Computed values

With PBEsol, we obtain for Zn_Au (next to 3 Au and 4 In) in Au3In4Bi3 (P3m1) (1-in-9 replacement) a DOS within ~0.4 eV of EF of 0.402 states/eV per atom.
Calculations on neutral Vac_Ta (site 2 of 2) in TiTa2Nb3C3 (R3) (36-atom supercell) with HISS yield a DOS within ~0.4 eV of EF of 0.365 states/eV per atom.
With r2SCAN, we obtain for BaPtAl6 (P4/mmm) a DOS within ~0.4 eV of EF of 0.289 states/eV per atom.
With r2SCAN, we obtain for Si_Cr in TiCr2 (Fd-3m) (1-in-16 replacement) a DOS within ~0.4 eV of EF of 0.769 states/eV per atom.
With rev-vdW-DF2, we obtain for A15 V3Sb (Pm-3n) a DOS within ~0.4 eV of EF of 0.879 states/eV per atom.
With r2SCAN, we obtain for TiFe4Zn (F-43m) (remark: doubtful) a DOS within ~0.4 eV of EF of 0.763 states/eV per atom, a spin polarisation near the Fermi level of -44.25 % and a maximum spin magnetic moment on a single atom of 2.432 Bohr magnetons.
With BEEF-vdW, we obtain for Al_Sn in Pt2SnSi2 (P6_3/mmc) (1-in-8 replacement) a DOS within ~0.4 eV of EF of 0.320 states/eV per atom.
Calculations on neutral Mo_Sb in HfMoSb (I4/mmm) (30-atom supercell) with r2SCAN yield a DOS within ~0.4 eV of EF of 0.392 states/eV per atom.
Calculations on ordered In0.25Ga0.75Se (Pm-3m) with GAM yield a DOS within ~0.4 eV of EF of 0.459 states/eV per atom and an ω_max(Γ) of the simulation cell of 122.0 cm-1.
With rVV10, we obtain for Cl_S in 1T-vanadium disulfide (P-3m1) (1-in-18 replacement) a DOS within ~0.4 eV of EF of 0.650 states/eV per atom, a spin polarisation near the Fermi level of 7.99 %, a total spin magnetic moment of the cell of 2.191 Bohr magnetons and a maximum spin magnetic moment on a single atom of 0.446 Bohr magnetons.
Calculations on neutral Vac_S (site 2 of 2) in KTiS2 (R3m) (28-atom supercell) with PBEsol yield a DOS within ~0.4 eV of EF of 0.624 states/eV per atom.
Calculations on NbVCu2Ge4 (P4mm) with LDA yield a DOS within ~0.4 eV of EF of 0.339 states/eV per atom.